Simulation summary

formula; space group; method; remark; energy of mixing ΔE_mix (reference states: K2OsO2Cl4 and K2OsO2Br4, both in space group I4/mmm) [meV/atom]
K2OsO2Br2Cl2; Fmmm, orthorhombic; r2SCAN; doubtful: the cell and its end members may not have kept one structure; 1.514